RbAs [Cmcm] (at the lattice parameters of CsAs) was studied in DFT-LDA (remark: doubtful), where its mean magnitude of the group velocity on the Fermi surface equals 4.394 10⁵ m/s.
Within SOGGA, Au2PdZn [P4/mmm] (remark: doubtful) is found to have a mean magnitude of the group velocity on the Fermi surface of 8.371 10⁵ m/s.
Within r²SCAN, Li3Zn [P4/mmm] (remark: doubtful) is found to have a mean magnitude of the group velocity on the Fermi surface of 6.575 10⁵ m/s.
Within TM, AuPd [I4_1/amd] (remark: doubtful) is found to have a mean magnitude of the group velocity on the Fermi surface of 3.188 10⁵ m/s.
PdCu2Ag [P4/mmm] (at the lattice parameters of PdCu2In) was studied in HSE, where its mean magnitude of the group velocity on the Fermi surface equals 11.39 10⁵ m/s.
Within DFT-LDA, HfAuZnIn [F-43m] (remark: doubtful) is found to have a mean magnitude of the group velocity on the Fermi surface of 4.639 10⁵ m/s.
ScZrRh2 [P4/mmm] was studied in GGA-PBEsol (remark: doubtful), where its mean magnitude of the group velocity on the Fermi surface equals 3.761 10⁵ m/s.
Within GGA-PBEsol, ScIn2Al [P4/mmm] (on the lattice of YIn2Al) (remark: doubtful) is found to have a mean magnitude of the group velocity on the Fermi surface of 5.635 10⁵ m/s.
Within GGA-PBEsol, SnCGe2 [P-4m2] (at the lattice parameters of SnSiGe2) (remark: doubtful) is found to have a mean magnitude of the group velocity on the Fermi surface of 3.017 10⁵ m/s.
Within GGA-PBEsol, TaPt [Pmma] is found to have a mean magnitude of the group velocity on the Fermi surface of 3.956 10⁵ m/s, a GH of 119.6 GPa, a Young's modulus (Voigt–Reuss–Hill average) of 312.6 GPa, a polycrystalline Poisson's ratio ν (Hill average) of 0.307, a longitudinal acoustic velocity (polycrystalline average) of 4.681 km/s and an aggregate shear-wave velocity VS of 2.472 km/s.
Pd2InAl [Fm-3m] was studied in GGA-PBEsol (remark: doubtful), where its mean magnitude of the group velocity on the Fermi surface equals 10.83 10⁵ m/s.
Within r²SCAN+SOC, Ba2SrCa [Cmm2] (remark: doubtful) is found to have a mean magnitude of the group velocity on the Fermi surface of 2.297 10⁵ m/s.
MoNi2Ga [P4/mmm] was studied in r²SCAN+SOC (remark: doubtful), where its mean magnitude of the group velocity on the Fermi surface equals 3.480 10⁵ m/s.
Within r²SCAN, WMoNi2 [Pm] (remark: doubtful) is found to have a mean magnitude of the group velocity on the Fermi surface of 3.290 10⁵ m/s.
Within DFT-LDA, SnCu [R-3m] (remark: doubtful) is found to have a mean magnitude of the group velocity on the Fermi surface of 12.78 10⁵ m/s.
Pd3Au [Pmm2] was studied in optB88-vdW (remark: doubtful), where its mean magnitude of the group velocity on the Fermi surface equals 2.122 10⁵ m/s.